First-principles data

amorphous InGaZnO4, In atom (neighbours O at 2.08, 2.10, 2.14, 2.17 and 2.20 Å; nearest metal Ga at 3.04 Å; 5.9 Å from the defect) at an O vacancy holding one H (charge 0; as H on metal; the missing O was bonded to 1 In, 1 Ga and 1 Zn; nearest metals Ga at 1.8 Å, In at 2.0 Å, Zn at 2.5 Å, Zn at 2.8 Å and Ga at 3.6 Å) by HSE06 on r2SCAN geometries (remark: a learned potential made the glass; it may ionize in a larger cell; this form is never the stable one in HSE06) => net s spin on the atom (in its PAW sphere) 0.003 electrons, net p spin on the atom (in its PAW sphere) 0.001 electrons, net d spin on the atom (in its PAW sphere) 0.000 electrons
amorphous gallium-zinc oxide (1:1 Ga:Zn), Ga atom (neighbours O at 1.82, 1.91 and 1.99 Å; nearest metal Zn at 2.81 Å; 2.94 Å from the defect) with the most spin in its sphere at an O vacancy holding one H (charge 0; as H on metal; the missing O was bonded to 2 Ga and 1 Zn; nearest metals Ga at 1.8 Å, Zn at 2.0 Å, Ga at 2.9 Å, Zn at 3.0 Å and Zn at 3.1 Å) by r2SCAN (remark: a learned potential made the glass; this form is never the stable one in HSE06) => net s spin on the atom (in its PAW sphere) 0.118 electrons, net p spin on the atom (in its PAW sphere) 0.107 electrons, net d spin on the atom (in its PAW sphere) 0.007 electrons